Computed values

rhombohedral Nb3W3Ga2 intermetallic [R32]; LDA (remark: doubtful: it includes the strain energy of another functional's geometry); ΔH_mix relative to W3Ga (Pm-3n) and Nb3Ga (Pm-3n): -1.320 meV atom⁻¹